Q: What does r²SCAN give for the complex formed by an arsenic-on-gallium antisite defect and a nitrogen atom occupying an arsenic lattice site (As_Ga–N_As) in zinc-blende gallium monoarsenide (charge 0, C3v symmetry)?
A: The ⟨d(N–Ga)⟩ (defect N, 3 neighbors, 64-site cell, 1 k-point) is 1.929 angstrom and the net μ_spin is 0 μ_B.